Sr2ZrPbO6 in R3 by r2SCAN (remark: doubtful) -> volume 14.3 Å³/atom